- AlLiH₄ (110) surface (space group P4̄3m, cubic), film 8.5 angstroms in thickness: DFT (LDA) ionization potential 6.67 eV
- MgO, (110) surface slab, slab thickness of about 7 Å: HSE06@PBE ionization potential 5.93 eV
- InP, (110) surface slab, slab thickness of about 8 Å: PW91 ionization potential 5.26 eV
- GeSi₃H, two-dimensional (2D) nanosheet, F substituted for the outermost H atoms: DFT-PBE ionization potential 7.04 eV
- Zr₃ClF₅, two-dimensional (2D) nanosheet: DFT-PBEsol (remark: doubtful) ionization potential 4.19 eV
- Ge₂NBr (space group Pmn2₁, orthorhombic), two-dimensional (2D) nanosheet, number of layers: 2: optB88-vdW ionization potential 5.59 eV
- ordered ZnS₀.₅Se₀.₅ (010) surface (space group Cm, monoclinic), film 9.7 angstroms in thickness: DFT-r2SCAN ionization potential 6.10 eV
- Ga₃As₂Sb (010) surface (space group Imm2, orthorhombic), film 18.6 angstroms in thickness: DFT-PBE ionization potential 4.53 eV
- 2H-WSSe, two-dimensional (2D) nanosheet, number of layers: 2: rev-vdW-DF2 (remark: doubtful) ionization potential 4.42 eV
- ferroelectric NbLiO₃ (112̄0) surface, film 5.1 angstroms in thickness: DFT-PBEsol ionization potential 6.81 eV
- CdPb₃Te₄ (100) surface (space group C2/m, monoclinic), film 21.9 angstroms in thickness: DFT-PBE ionization potential 4.13 eV
- SnS₂ (110) surface (space group I4̄2d, tetragonal), film 5.7 angstroms in thickness: HSEsol ionization potential 6.51 eV [measured: SnS2 (P-3m1): ionisation energy = 6.44 eV (single crystal, 300 K, slight surface contamination, possible band bending, XPS)]
- ordered Hf₀.₂₅Zr₀.₂₅Ti₀.₅O₂ (100) surface (space group I4̄m2, tetragonal), film 6.8 angstroms in thickness: DFT-PBE ionization potential 7.15 eV
- ZnCaO₂ (112̄0) surface (space group R3̄m, rhombohedral), film 8.0 angstroms in thickness: DFT-PBEsol ionization potential 4.03 eV
- SiSSe (space group P3m1, trigonal), two-dimensional (2D) nanosheet, number of layers: 3: r2SCAN+D3(BJ) (remark: doubtful) ionization potential 6.17 eV
- ordered Ga₀.₅Al₀.₅Sb (112̄0) surface (space group R3m, rhombohedral), film 4.3 angstroms in thickness: revPBE+D3(BJ) ionization potential 4.72 eV
- In₃PAsSb (010) surface (space group Imm2, orthorhombic), film 8.7 angstroms in thickness: DFT-PBEsol ionization potential 4.71 eV
- TiSiC₂ (112̄0) surface (space group P3m1, trigonal), film 4.9 angstroms in thickness: DFT-HSE06 ionization potential 4.61 eV
- monoclinic HfO2 (space group P21/c), (001) surface, 7.8 Å film: DFT-PBE ionization potential 7.25 eV
- ZrPbS₂F₂, two-dimensional (2D) nanosheet: DFT-PBE (remark: doubtful) ionization potential 6.71 eV
- Li3N (space group P6/mmm), (10-10) surface, 12.5 Å film: DFT-PBE ionization potential 2.75 eV
- InTe (space group P6₃/mmc, hexagonal), two-dimensional (2D) nanosheet, number of layers: 3: HSE06@PBE ionization potential 5.12 eV
- 2H-PbI₂, two-dimensional (2D) nanosheet, 1-layer slab: rVV10 ionization potential 6.40 eV
- ordered InP₀.₅As₀.₂₅Sb₀.₂₅ (010) surface (space group Cm, monoclinic), film 6.4 angstroms in thickness: DFT-PBE ionization potential 4.85 eV